First-principles data

Within rev-vdW-DF2, In2BrI [No. 38] is found to have a mean electron mass of 0.22 electron masses.

Mg2Zn5CdO8 [No. 1] was studied in DFT-PBEsol, where its mean electron mass equals 0.19 electron masses.

Within DFT-PBEsol, Cd12S9TeSe2 [P31m] is found to have a mean electron mass of 0.09 electron masses.

Within DFT (r2SCAN), In2Ga3As5 [No. 8] is found to have a mean electron mass of 0.03 electron masses.

Within PBEsol+D3, In2SeS [No. 164] is found to have a mean electron mass of 0.08 electron masses.

Within DFT-PBE, SrAg2O2 [I41/amd] is found to have a mean electron mass of 0.89 electron masses.

Within rev-vdW-DF2, ScInAlN3 [P3m1] is found to have a mean electron mass of 0.54 electron masses.

Within PBE+D3(BJ), YTaBr8 [No. 3] is found to have a mean electron mass of 1.68 electron masses.